gas-phase dissociative electron attachment e⁻ + BMe2(NHMe) → BMe2 + NHMe⁻
functional: ωB97M-V//ωB97X-D3(BJ)
remark: not checked against measurements
thermochemical threshold at 0 K: 5.23 eV

4H-SiC, carbon–silicon divacancy, on a hexagonal C lattice site and a quasi-cubic Si lattice site, total spin moment 0 μB in the -2 charge state and 1 μB in the -3 charge state
functional: HSE06 hybrid DFT
remark: such values missed their lab check
Franck–Condon energy E_FC in final charge state -2, from the ground-state geometry of initial charge state -3: 0.48 eV
Huang–Rhys S of the final charge state -2 after a vertical transition at the geometry of charge state -3: 12
effective phonon energy ħΩ in charge state -2, along the -2/-3 configuration coordinate: 36 meV
Franck–Condon energy E_FC in final charge state -3, from the ground-state geometry of initial charge state -2: 0.48 eV
Huang–Rhys S of the final charge state -3 after a vertical transition at the geometry of charge state -2: 11
effective phonon energy ħΩ in charge state -3, along the -2/-3 configuration coordinate: 38 meV

otherwise hydrogen-covered In0.25Ga0.75N(0001) surface, reaction NH2* + H* → NH3(g) (recombinative desorption) at two neighbouring top atoms (Ga-NH2 and Ga-H), three-quarters of the surface atoms H-terminated, A = 1.11 nm² per cell
functional: rev-vdW-DF2//r2SCAN+rVV10
remark: r2SCAN+rVV10 missed its lab check on barriers; one random arrangement of the alloy
activation barrier: 1.18 eV
ΔE‡_rev (adsorbed products): 0.53 eV
max(E_j − E_i) over all states i and later states j of the reaction path, including the desorbed state: 2.16 eV

neutral F atom interacting with a neutral Fe atom in vacuum, lowest-energy electronic state found
functional: scalar-relativistic r2SCAN
highest occupied molecular orbital (HOMO) energy at r = 0.125 Å: -6.26 eV
highest occupied molecular orbital (HOMO) energy at r = 0.15 Å: -5.53 eV
highest occupied molecular orbital (HOMO) energy at r = 0.2 Å: -5.19 eV
highest occupied molecular orbital (HOMO) energy at r = 0.25 Å: -4.65 eV
highest occupied molecular orbital (HOMO) energy at r = 0.3 Å: -4.91 eV
highest occupied molecular orbital (HOMO) energy at r = 0.35 Å: -5.20 eV

gas-phase dissociative ionization e⁻ + AuMe2 → AuMe⁺ + CH3 + 2 e⁻
functional: CCSD(T)//ωB97X-D3(BJ)
remark: not checked against measurements
thermochemical threshold at 0 K: 10.46 eV

H3O⁺-assisted Si–O bond scission of Si(OH)3-OH by aqueous H3PO4, associative route in 1 M pre-associated etchant with 3 extra explicit solvent waters
functional: PBE0-D3(BJ)/SMD//B3LYP-D4
remark: this method missed its lab check
ΔG‡ at 25 °C (maximum rise in G from the reactants or any prior minimum): 47.3 kJ/mol
log10 of the Eyring rate constant per bond (s⁻¹) at 25 °C and 1 M preassociated etchant: 4.5

CH3CHC(ads) → CH2CHC(ads) + H(ads) on HfSi(210) (Si termination, b < c < a setting)
functional: harmonic transition-state theory on RPBE//rev-vdW-DF2
log10 k_fwd (s⁻¹) at 200 °C: 5.5
log10 k_fwd (s⁻¹) at 300 °C: 6.7
log10 k_fwd (s⁻¹) at 400 °C: 7.5
log10 of the reverse reaction rate per site in s⁻¹ at unit coverages and 300 °C: 8.9

Si(100)-(2×1), with one NH2 and one H on each dimer, and every NH2 on the same side of the row, etch step (*Si)2(*SiH)Si(NH2) + HF(g) + H2O(g) → (*Si)2SiF(NH2) + *SiH2 + H2O(g) (HF breaking the Si-Si dimer bond, with H2O as the proton's relay), 1.18 nm² cell
functional: r2SCAN+rVV10
remark: not checked against measurements
ΔE_ads of the co-adsorbed reactant pair (negative if favorable): -1.33 eV
net energy change from isolated reactants to isolated products: -1.57 eV
reaction energy from separated reactants to adsorbed products: -1.98 eV
energy required to desorb the volatile reaction product: 0.42 eV

t-phase ZrO2 (P42/nmc) with 6.25% Gd (cation-site basis) and 1.56% compensating O vacancies (O-site basis), lattice-matched to the polar phase's (111) plane under +2% biaxial strain, own minimum-energy orientation, cation disorder from a single Zr30Gd2O63 SQS
functional: r2SCAN+rVV10
remark: not checked against measurements; the tetragonal cell is distorted, and is tetragonal only on average
⟨ε_∞⟩: 4.99

BH2Br/W(110)
functional: detailed balance with unit sticking on r2SCAN+rVV10//rev-vdW-DF2
remark: the same calculation in rev-vdW-DF2 missed its lab check on binding energies
log10 of the rate constant for desorption in s⁻¹ at 200 °C: -18.9
log10 of the rate constant for desorption in s⁻¹ at 300 °C: -12.6
log10 of the rate constant for desorption in s⁻¹ at 400 °C: -8.2

beta-Si3N4 (P63/m), interstitial Si, charge +1, spin 1/2, about S6 symmetry, nucleus: N with 3 Si at 1.75 to 1.77 Å, 2.52 Å from the atom with the most spin, mean of 6 alike
functional: PBEsol on HSE06 geometries
¹⁴N isotropic hyperfine coupling constant: 2.43 MHz
axial part b of the ¹⁴N hyperfine interaction (A∥ = a_iso + 2b): 0.97 MHz
¹⁴N nuclear quadrupole coupling constant: -1.64 MHz
spin density integrated over the atom's Voronoi cell: 0.024 electrons

gaseous Y(MeCp)2, name: bis(methylcyclopentadienyl)yttrium
functional: binary-encounter-Bethe (BEB) theory on Hartree-Fock orbitals with an ωB97M-V threshold
remark: not checked against measurements; Hartree-Fock's electronic state may differ from DFT's
total electron-impact ionization cross section at 8 eV: 2.48 Å²
total electron-impact ionization cross section at 10 eV: 4.20 Å²
total electron-impact ionization cross section at 12 eV: 6.28 Å²
total electron-impact ionization cross section at 15 eV: 9.08 Å²
total electron-impact ionization cross section at 20 eV: 15.1 Å²
total electron-impact ionization cross section at 30 eV: 23.7 Å²

trimethyl(pyrrolidino)silane adsorbed on amorphous Al2O3 with 7.2 OH per nm², undissociated, 0.90 molecules/nm²
functional: HSE06-D3//r2SCAN+rVV10
remark: not checked against measurements; one small patch, and a learned potential made the glass; the surface is metastable, as it has a lower form; a bond of the surface opens
adsorption energy (negative if bound): -1.22 eV

CoSi2, (112) surface, fluorite structure, unreconstructed, terrace ending in a whole Si-Co-Si layer, vicinal to (111), third lowest-energy edge termination in PBEsol at midway chemical potentials, whose least coordinated atom is Co with 4 neighbours, with 1 fewer Si atom per period than the crystal and its terraces would have
functional: RPBE on rescaled PBEsol geometries
remark: not checked against measurements
surface energy (chemical potentials midway between the pure elements' limits): 1.79 J/m²

SiI4 on clean Ge(100)-p(2×2) with buckled dimers, undissociated, 0.78 molecules/nm²
functional: ωB97M-V//r2SCAN+rVV10
remark: the same calculation in r2SCAN+rVV10 missed its lab check; partly dissociated, with a bond stretched by over 18%; at best metastable, as a reacted form is lower in r2SCAN+rVV10
adsorption energy (negative if bound): -1.85 eV

cubic BAs, interstitial Cr, charge q = 0, n_def = 1×10²⁰ cm⁻³
functional: PBEsol (partly with r2SCAN force constants) + T-matrix and Boltzmann transport
remark: the same calculation in r2SCAN missed its lab check; from a small supercell, whose images affect the defect strongly
average phonon-defect scattering rate at 1.5 THz: 0.47 ns⁻¹
average phonon-defect scattering rate at 2 THz: 1.8 ns⁻¹
average phonon-defect scattering rate at 3 THz: 26 ns⁻¹
average phonon-defect scattering rate at 4 THz: 160 ns⁻¹
average phonon-defect scattering rate at 6 THz: 120 ns⁻¹
average phonon-defect scattering rate at 8 THz: 68 ns⁻¹

polar orthorhombic (Pca21) Hf0.5Zr0.5O2 with W on 12.5% of the cation sites and compensating vacancies on 6.25% of the cation sites, stress-free, one quasi-random Zr14Hf12W4O64 cell, single domain, axis 1 the long one and 3 along the polarization as counted from fluorite
functional: HSE06 hybrid DFT
remark: not checked against measurements; the polar phase is strongly distorted; uncertain, as one strain is very soft; functionals disagree widely
piezoelectric modulus d33: -11.3 pm/V

amorphous In-Ga mixed oxide with a molar In-to-Ga ratio of 2:1, O atom (bonded to 3 In and 1 Ga at 2.11 to 2.22 Å), defect-free, melt-quenched sample 2
functional: r2SCAN meta-GGA
remark: such values missed their lab check; a learned potential made the glass
C_Q(¹⁷O): -1.96 MHz
η (EFG): 0.72

monoclinic ZrO2 (P21/c), Fe on Zr's site, charge +1, spin 5/2, about C1 symmetry, nucleus: O with 1 Fe at 1.97 Å and 3 Zr at 2.21 to 2.36 Å, 1.97 Å from the atom with the most spin
functional: HSE06 hybrid DFT
smallest-magnitude principal value of the ¹⁷O hyperfine tensor: 0.20 MHz
¹⁷O principal hyperfine coupling constant (middle by magnitude): -3.83 MHz
principal component of A(¹⁷O) with the largest absolute value: -5.20 MHz
core-polarization contribution to the ¹⁷O isotropic hyperfine coupling constant: -0.15 MHz

substitutional N at the O site in amorphous In2O3, O site, first coordination shell in the undefected structure: 3 In at 2.07, 2.08, 2.14 Å
functional: r2SCAN meta-GGA
remark: a learned potential made the glass; not checked against measurements, and a related check on crystals missed; a single hole may be bound too weakly; one site in one model
effective correlation energy U: 0.75 eV

the reaction Co(tmeda)Cl* → CoCl* + tmeda* on Co/Si-terminated CoSi(100), tmeda: tetramethylethylenediamine
functional: harmonic transition-state theory on rev-vdW-DF2
remark: this method missed its lab check on barriers; the barrier may be far too high, as the path may not begin at the reactant's lowest pose; DFT didn't follow the whole path
log10 k_fwd (s⁻¹) at 200 °C: 5.1
log10 k_fwd (s⁻¹) at 300 °C: 6.6
log10 k_fwd (s⁻¹) at 400 °C: 7.7
log10 of the reverse reaction rate per site in s⁻¹ at unit coverages and 300 °C: 6.7

amorphous Si2N2O with 1.7 NH2, 3.4 OH and 3.4 NH per nm², aniline adsorbed, 1.18 nm² cell, gas at 10 Pa
functional: transition-state theory on ωB97M-V//r2SCAN+rVV10
remark: not checked against measurements; one patch of a glass that a learned potential made; the slab has a lower form
log₁₀ of the equilibrium fractional surface coverage of the undissociated molecule at 250 °C, reactions excluded: -5.8

interstitial O2 in an amorphous In–Ga–Zn oxide with atomic ratio In:Ga:Zn = 4:2:3, adjacent to a void, where the 0 charge state is a spin-triplet O2 molecule with one O coordinated to no cation and the other to In at 2.58 Å, Fermi energy at the conduction band edge, with respect to gaseous O2
functional: r2SCAN meta-GGA
remark: a learned potential made the glass; not checked against measurements, and a related check on crystals missed; without dispersion; one site in one model
energy of formation for charge state 0: 0.93 eV
energy of formation for charge state -1: 0.30 eV
energy of formation for charge state -2: -0.15 eV

α-cristobalite SiO2(101) with 4.9 single silanols per nm², HfCl4 adsorbed, 1.63 nm² cell
functional: HSE06-D3(BJ)//r2SCAN+rVV10
remark: not checked against measurements
energy change on adsorption of the intact molecule (negative if bound): -1.22 eV

surface reaction SiF2CH3(a) → CH3(a) + SiF2(a) on Si-terminated MnP-structured RhSi(011) (axes b < a < c)
functional: RPBE//rev-vdW-DF2
activation energy (E_a) relative to the adsorbed reactant state: 0.59 eV

bare a-InGaZnO4 surface, C atom (in C2H6N; bonded to 3 H and N; one of 2 alike) of the adsorbed product of the step Ta(NMe2)5 → Ta(NMe2)4* + NMe2*, adsorbate coverage of 0.86 per nm²
functional: r2SCAN on r2SCAN+rVV10 geometries
remark: one small patch, and a learned potential made the glass; the product may have lower forms
ground-state q_Bader(C): 0.29 e
QTAIM charge of C in the presence of the core hole, including the hole's charge: -0.77 e
adsorbate Bader electron gain in the core-hole state (overstates charge transfer): 0.16
peak-to-peak variation of the initial-state carbon 1s shift among like atoms: 0.11 eV

an N vacancy near the interface of Al2O3 on GaN(0001), 1.5 Å into the GaN from interface 1, the Ga face, (0001), of GaN against Al2O3, at a site bonded to 4 Ga
functional: r2SCAN meta-GGA
remark: one site in one model; a metastable level in HSE06; the defect moves or rebonds away from this site; includes a wider rearrangement of the stack; not converged with the cell's size; the same calculation in HSE06 missed its lab check
(+3/+2) charge transition level above the VBM of GaN: 1.34 eV

zinc blende AlN co-doped with 16.7% Mg and 8.33% V on the cation sites, fully relaxed Al36Mg8V4N48 supercell, one special quasi-random structure
functional: HSE06 on r2SCAN+rVV10 geometries
remark: not checked against measurements; a structure has almost no gap, so the k-mesh may be too coarse
energy relative to the wurtzite phase: 113.7 meV per formula unit

180° domain wall on the (11-20) plane in wurtzite MgSe, inversion domain boundary of armchair type, -3% equibiaxial strain ⊥ c
functional: HSE06 on r2SCAN+rVV10 geometries
remark: not checked against measurements; small changes of the gap are unreliable
computed band gap E_g (of a single domain, on the supercell's k-mesh): 3.65 eV
computed band gap E_g (with the walls, on the supercell's k-mesh): 3.73 eV
VBM energy measured from the VBM of a single domain: -0.02 eV
ΔE_CBM (vs. single domain): 0.05 eV

gaseous MoCl2(CO), name: carbonyldichloromolybdenum
functional: B2GP-PLYP-D3(BJ)//ωB97X-D3(BJ)
remark: a ground state's spin is unsure
E(triplet) − E(quintet): -0.05 eV

a 2-atom Ni cluster on bare ZrN(100), lowest flat-lying form
functional: r2SCAN+rVV10
remark: the program warned about an electronic state
smallest Ni-Ni separation within the cluster: 2.36 Å
distance to the nearest surface N atom: 1.83 Å
total Bader charge of the cluster: -0.68 e
net Hirshfeld spin moment of the cluster: 0.8 μ_B
cluster/support interaction energy with the isolated cluster kept at its adsorbed geometry (positive for attraction): 5.51 eV

the gas-phase reaction P(NiPr2)3 → PH(NiPr2)2 + iPrN=CMe2
functional: ωB97M(2)//PBE0-D3(BJ)
remark: not checked against measurements
ΔH^‡(298 K), single step: 324.0 kJ/mol